First-principles data

formula & system & theory & remark & result \\
\hline
clean InP(110) & surface P atom (bonded to 3 In; level with the surface's top heavy atom; one of 6 alike) & HSE06 ΔSCF on r²SCAN+rVV10 geometries & - & P 2p3/2 BE (vs. E$_{vac}$, one-point calibration to experiment) 133.17 eV; P 2p3/2 CLS relative to the substrate component -0.17 eV \\
gaseous tetrakis(trifluorophosphine)platinum (Pt(PF3)4) & P atom (bonded to 3 F and Pt; one of 4 alike), isolated molecule & RPBE ΔSCF on r²SCAN+rVV10 geometries & its lab check passed, but lacked some of these elements & P 2p3/2 BE (vs. E$_{vac}$, one-point calibration to experiment) 140.83 eV; P 2p3/2 chemical shift referenced to the phosphorus atom bonded to 3 H in the free PH$_{3}$ molecule 3.79 eV \\
H-terminated Si(100)-(2×1) (one H per dimer atom) & P atom (in Cl2P; bonded to 2 Cl, and to Si of the surface) of reacted PCl3 (split into Cl2P (on Si) and Cl (on Si)), coverage 0.85 per nm² & PBEsol ΔSCF on r²SCAN+rVV10 geometries & its lab check passed, but had no case like this; other products may be lower; less sure, as electrons probably drifted into a level that the hole pulls down & E$_{B}$(P 2p3/2) (adsorbate-free surface E$_{vac}$ = 0, calibrated to one experimental line) 136.13 eV \\
gaseous tetrakis(trifluorophosphine)nickel (Ni(PF3)4) & P atom (bonded to 3 F and Ni; one of 4 alike), isolated molecule & RPBE ΔSCF on r²SCAN+rVV10 geometries & its lab check passed, but lacked some of these elements & P 2p3/2 BE (vs. E$_{vac}$, one-point calibration to experiment) 140.76 eV; P 2p3/2 chemical shift referenced to the phosphorus atom bonded to 3 H in the free PH$_{3}$ molecule 3.72 eV \\
α-cristobalite SiO2(101) with 4.9 single silanols per nm² & P atom (bonded to 5 F, and to O of the surface) of intact adsorbed PF5, coverage 0.61 per nm² & r²SCAN ΔSCF on r²SCAN+rVV10 geometries & its lab check passed, but had no case like this; at best metastable, as a reacted form is lower & E$_{B}$(P 2p3/2) (adsorbate-free surface E$_{vac}$ = 0, calibrated to one experimental line) 142.61 eV \\